Simulation summary

According to B3LYP, Ni2Y2O7 (space group Fd-3m) has a calculated direct band gap of 2.14 eV, a density of 5.63 g cm⁻³ and an energy above the convex hull of competing phases of 82 meV/atom.

According to an estimate of Ce³⁺'s light (r2SCAN+U ΔSCF and a learned potential's force constants, scaled to measurement), YLa3O6 (space group Ibca) has a predicted energy of the 5d–4f luminescence of Ce³⁺ of 1.74 eV.

At the r2SCAN meta-GGA level, Hg2ReO5 (space group P21/c) shows a bulk elastic modulus of 16 GPa.

At the r2SCAN meta-GGA level, TaO5As (space group Pnma) shows a density of 5.05 g cm⁻³, an energy above the convex hull of competing phases of 9 meV/atom and a cohesive energy of the solid of 5.79 eV per atom.

At the r2SCAN meta-GGA level, ZrLaAs2 (space group R-3m) shows a formation enthalpy of -1.55 eV per atom.

According to r2SCAN meta-GGA, Al6Co5Mn (space group Cmmm) has a density of 6.03 g cm⁻³, an energy above the convex hull of competing phases of 33 meV/atom, a cohesive energy of the solid of 4.50 eV per atom and a DOS(EF) of 0.24 per eV per atom.

At the r2SCAN+rVV10 level, AlBa3O3NHF (space group Cmce) shows a formation enthalpy of -2.70 eV per atom.

According to r2SCAN+rVV10, TaNCl (space group R-3m) has a formation enthalpy of -1.37 eV per atom.

According to r2SCAN+rVV10, Be2Ca2As2S (space group R-3m) has a density of 3.50 g cm⁻³, an energy above the convex hull of competing phases of 7 meV/atom and a cohesive energy of the solid of 4.31 eV per atom.

According to r2SCAN meta-GGA, a neutral oxygen vacancy (VO) in Sc4HfSiO20As4 (space group Imma) has a net moment change per monovacancy (ΔM_vac) of 0.00 μB.

According to r2SCAN meta-GGA, Ba3Ta3O10 (space group Cmcm) has a surface energy for the energetically favored orientation and termination of 0.55 J/m².

At the r2SCAN meta-GGA level, the WHfZn2Mg2La2O12(110) surface (space group P2/c) shows a surface energy per unit area of 1.12 J/m².

At the r2SCAN meta-GGA level, the CoYGeO5(121) surface (space group Pbam) (treated as non-magnetic) shows a surface energy per unit area of 1.70 J/m².

At the DD-r2SCANH with spin-orbit coupling level, Zn2GaGeSiAs5 (space group C2221) shows a minimum direct energy gap less the fundamental gap with the dielectric-dependent hybrid DD-r²SCANH of 0.00 eV.

According to r2SCAN+D4, the tellurium monoiodide(11-20) surface (space group P-3m1) has a surface energy per unit area of 0.26 J/m².

At the r2SCAN meta-GGA level, Al3Ba (space group Cmcm) shows a total magnetic moment per atom of 0.00 μB/atom.